Compound	Case	Theory	Remark	Result
amorphous In-Ga oxide (In:Ga = 3:1)	In atom (bonded to 6 O at 2.14 to 2.27 Å), defect-free, quenched sample 5	r²SCAN	such values missed their lab check, which had only other elements; a learned potential made the glass	quadrupole coupling constant C_Q of ¹¹⁵In 127 MHz; η (EFG) 0.77
indium zinc oxide (amorphous, 1 In per 2 Zn)	In atom (bonded to 5 O; 3.94 Å from the defect) at an O vacancy (charge +2; the missing O was bonded to 2 In and 2 Zn; nearest metals Zn at 2.1 Å, Zn at 2.3 Å, In at 2.4 Å, In at 2.4 Å and Zn at 2.8 Å)	r²SCAN	such values missed their lab check, which had only other elements; a learned potential made the glass; includes a lasting rearrangement of the glass	quadrupole coupling constant C_Q of ¹¹⁵In 164 MHz; η (EFG) 0.68
amorphous In-Ga-Zn oxide (In:Ga:Zn = 2:1:3)	In atom (bonded to 6 O; 3.04 Å from the defect) at interstitial H (charge -1; as a hydroxyl; nearest metals Ga at 2.3 Å, In at 2.7 Å, Zn at 2.7 Å, In at 2.9 Å and In at 3.0 Å)	r²SCAN	such values missed their lab check, which had only other elements; a learned potential made the glass; the structure isn't a minimum in HSE06; it may ionize in a larger cell; metals trap two of the electrons, and in HSE06 such forms are almost never as stable as charge +1	quadrupole coupling constant C_Q of ¹¹⁵In -152 MHz; η (EFG) 0.76
amorphous InGaZnO_x (In/Ga/Zn molar ratio 4/1/1)	In atom (bonded to 5 O; 3.91 Å from the defect) at interstitial H (charge +1; as a hydroxyl; nearest metals Ga at 2.7 Å, In at 2.7 Å, In at 2.8 Å, In at 2.9 Å and In at 3.0 Å)	HSE06 on r2SCAN geometries	such values missed their lab check, which had only other elements; a learned potential made the glass; includes a lasting rearrangement of the glass	quadrupole coupling constant C_Q of ¹¹⁵In -383 MHz
amorphous In-Zn oxide (In:Zn = 5:1)	In atom (bonded to 6 O at 2.12 to 2.28 Å), defect-free, quenched sample 5	HSE06 on r2SCAN geometries	such values missed their lab check, which had only other elements; a learned potential made the glass	quadrupole coupling constant C_Q of ¹¹⁵In 179 MHz
indium gallium oxide (amorphous, 1 In per 2 Ga)	In atom (bonded to 5 O; 3.91 Å from the defect) at interstitial H (charge +1; as a hydroxyl; nearest metals Ga at 2.4 Å, In at 2.8 Å, Ga at 2.8 Å, In at 3.0 Å and Ga at 3.1 Å)	LAK on r2SCAN geometries	such values missed their lab check, which had only other elements; a learned potential made the glass; the sign means little, as η is near 1	quadrupole coupling constant C_Q of ¹¹⁵In -191 MHz
amorphous InGaZnO_x (In/Ga/Zn molar ratio 2/3/1)	In atom (bonded to 5 O; 3.38 Å from the defect) at an O vacancy (charge +2; the missing O was bonded to 1 In and 2 Ga; nearest metals Ga at 2.4 Å, In at 2.5 Å, Ga at 3.4 Å, In at 3.4 Å and Ga at 3.4 Å)	HSE06 on r2SCAN geometries	such values missed their lab check, which had only other elements; a learned potential made the glass; includes a lasting rearrangement of the glass; the sign means little, as η is near 1	quadrupole coupling constant C_Q of ¹¹⁵In -234 MHz
amorphous InGaZnO_x (In/Ga/Zn molar ratio 3/2/1)	In atom (bonded to 6 O at 2.03 to 2.62 Å), pristine, quenched model 6	r²SCAN	such values missed their lab check, which had only other elements; a learned potential made the glass; the sign means little, as η is near 1	quadrupole coupling constant C_Q of ¹¹⁵In -287 MHz; η (EFG) 0.98
indium zinc oxide (amorphous, 2 In per 1 Zn)	In atom (with a share of the trapped electrons; neighbours O at 2.13, 2.13, 2.15 and 2.53 Å; nearest metal In at 2.84 Å; 2.26 Å from the defect) at an O vacancy holding one H (charge -1; as H on metal; the missing O was bonded to 4 In; nearest metals In at 2.0 Å, In at 2.2 Å, In at 2.3 Å, In at 2.6 Å and Zn at 3.5 Å)	HSE06 on r2SCAN geometries	such values missed their lab check, which had only other elements; a learned potential made the glass; it may ionize in a larger cell; metals trap two of the electrons, and in HSE06 such forms are almost never as stable as charge +1; the sign means little, as η is near 1	quadrupole coupling constant C_Q of ¹¹⁵In -193 MHz; η (EFG) 0.92
amorphous In-Ga oxide (In:Ga = 2:1)	In atom (with a share of the trapped electrons; neighbours O at 2.15, 2.26 and 2.31 Å; nearest metal Ga at 2.86 Å; 1.5 Å from the defect) at an O vacancy (charge 0; the missing O was bonded to 1 In and 2 Ga; nearest metals In at 1.5 Å, Ga at 1.9 Å, In at 3.2 Å, Ga at 3.2 Å and Ga at 3.4 Å)	r²SCAN	such values missed their lab check, which had only other elements; a learned potential made the glass; includes a lasting rearrangement of the glass; the sign means little, as η is near 1	quadrupole coupling constant C_Q of ¹¹⁵In 370 MHz; η (EFG) 0.86
amorphous InGaZnO_x (In/Ga/Zn molar ratio 3/1/1)	In atom (bonded to 5 O; 3.88 Å from the defect) at an O vacancy (charge +2; the missing O was bonded to 1 In and 2 Ga; nearest metals Ga at 2.1 Å, Ga at 2.2 Å, In at 2.8 Å, In at 3.4 Å and In at 3.5 Å)	HSE06 on r2SCAN geometries	such values missed their lab check, which had only other elements; a learned potential made the glass	quadrupole coupling constant C_Q of ¹¹⁵In 153 MHz
amorphous InGaZnO_x (In/Ga/Zn molar ratio 10/1/1)	In atom (bonded to 6 O; 3.29 Å from the defect) at an O vacancy (charge +2; the missing O was bonded to 3 In; nearest metals In at 1.8 Å, In at 2.4 Å, In at 2.5 Å, In at 3.2 Å and In at 3.3 Å)	HSE06 on r2SCAN geometries	such values missed their lab check, which had only other elements; a learned potential made the glass; the sign means little, as η is near 1	quadrupole coupling constant C_Q of ¹¹⁵In 97 MHz
InGaZnO4 quenched into the amorphous state at 3 K ps⁻¹	In atom (with a share of the trapped electrons; neighbours O at 2.14, 2.22 and 2.29 Å; nearest metal In at 2.98 Å; 1.41 Å from the defect) at an O vacancy (charge 0; the missing O was bonded to 2 In and 1 Ga; nearest metals In at 1.4 Å, In at 2.3 Å, Ga at 2.4 Å, In at 3.1 Å and Zn at 3.2 Å)	r²SCAN	such values missed their lab check, which had only other elements; a learned potential made the glass	quadrupole coupling constant C_Q of ¹¹⁵In 319 MHz; η (EFG) 0.40
In2O3 in the amorphous phase	In atom (neighbours O at 2.07, 2.12, 2.16, 2.27, 2.27 and 2.30 Å; nearest metal In at 3.09 Å; 2.69 Å from the defect) at interstitial H (charge +1; as a hydroxyl; nearest metals In at 2.4 Å, In at 2.4 Å, In at 2.5 Å, In at 2.7 Å and In at 3.5 Å)	HSE06 on r2SCAN geometries	such values missed their lab check, which had only other elements; a learned potential made the glass; the structure isn't a minimum in HSE06; the sign means little, as η is near 1	quadrupole coupling constant C_Q of ¹¹⁵In 271 MHz; η (EFG) 0.98
indium gallium oxide (amorphous, 1 In per 1 Ga)	In atom (bonded to 5 O; 2.88 Å from the defect) at interstitial H (charge -1; as H on metal; nearest metals Ga at 1.5 Å, Ga at 2.6 Å, Ga at 2.9 Å, In at 2.9 Å and Ga at 3.0 Å)	HSE06 on r2SCAN geometries	such values missed their lab check, which had only other elements; a learned potential made the glass; usually not the lowest form at this charge; includes a lasting rearrangement of the glass	quadrupole coupling constant C_Q of ¹¹⁵In 261 MHz